First-principles data

| Crystal | Symmetry | Case | Method | Remark | Result | experiment |
|---|---|---|---|---|---|---|
| ε-Hf3N2 | - | (0001) biaxial strain, ε∥ = +2%, ε⊥ = 0 | rev-vdW-DF2 | - | density of states within about 0.2 eV of the Fermi level 0.309 states/eV per atom; energy relative to the unstrained cell 17.45 meV/atom; mean in-plane stress, positive in tension 9.652 GPa | - |
| rutile HfO2 | P4_2/mnm | - | SCAN | doubtful: it includes the strain energy of another functional's geometry | energy of formation -3.88 eV per atom | HfO2 (monoclinic, P21/c): formation enthalpy = -1113 kJ/mol (298 K) |
| SnAg2Br6 | Fm-3m | - | PBEsol | - | mean electron mass 0.46 electron masses | - |
| ordered SnS1.5Se0.5 | P3m1 | - | PBE+D3(BJ) | - | elastic constant C33 31.50 GPa; elastic constant C44 11.48 GPa; Poisson's ratio (Hill average) 0.241 | - |
| RuTaCN | P3m1 | - | TPSS | doubtful: it includes the strain energy of another functional's geometry | energy of formation -0.09 eV per atom | - |
| Co8AlW2Ti | P3m1 | - | EAM (force field) | - | shear modulus (Hill average) 60.21 GPa; Young's modulus (Hill average) 162.4 GPa; elastic constant C11 274.4 GPa; elastic constant C12 134.0 GPa; elastic constant C13 128.6 GPa; elastic constant C33 279.5 GPa | - |
| GdO | R3m | - | r2SCAN | - | net moment 0.00 μB per atom | - |
| ordered Sn0.5Si0.5C4 | P1 | - | GFN1-xTB (tight binding) | - | density of states within about 0.4 eV of the Fermi level 0.108 states/eV per atom | - |